First-principles data

## Ru6TiSi5 (C2/m), neutral vacancy on the Si sublattice (site 3 of 3), 36-site supercell
r2SCAN results
average DOS within approximately ±0.4 eV of the Fermi level: 0.209 states/eV per atom

## SnMn3, (10-10) film, roughly 9 Å in thickness, outermost Sn sites occupied by Ge
HSEsol results
remark: doubtful: the result may owe much to the strain of another method's geometry
WF: 4.3 eV

## SrCaGe (P4/nmm), In substituting for Ca, 1 in 8
MACE-MPA-0 (machine-learned potential) results
energy of substitution: 0.4 eV

## HfRhPdSn (F-43m), neutral Rh vacancy, 32-atom cell
HSE06 results
average DOS within approximately ±0.4 eV of the Fermi level: 0.416 states/eV per atom

## (010)-oriented ordered Mg0.5Cd0.25Zn0.25Se surface (Cm), thickness t = 6.3 Å
r2SCAN results
VBM depth below vacuum: 6.2 eV

## (010)-oriented Al6Ni5Pt surface (Cmmm), thickness t = 12.3 Å
r2SCAN+rVV10 results
calculated bandgap energy: 0.0 eV

## Ni3Co (P63/mmc)
PBEsol results
formation enthalpy: 0.0 eV/atom

## Sr2AgCuBi2 (Amm2)
GAM results
average DOS within approximately ±0.4 eV of the Fermi level: 0.170 states/eV per atom

## (100)-oriented CuNi3 surface (Imm2), thickness t = 3.7 Å
PBEsol results
average DOS within approximately ±0.2 eV of the Fermi level: 1.448 states/eV per atom
largest atomic spin magnetic moment: 0.746 μB

## ZrTe2 (R-3m), sheet, 2L
rVV10 results
average DOS within approximately ±0.2 eV of the Fermi level: 0.298 states/eV per atom

## (010)-oriented Bi2AgO3F surface (P2_1/m), thickness t = 3.5 Å
HSE06 results
calculated minimum direct band gap: 4.003 eV

## Mn2LaBaS5 (P4/mmm), neutral vacancy on the La sublattice, 36-atom supercell, elemental reference states
r2SCAN results
remark: not the ground state
formation energy: 8.5 eV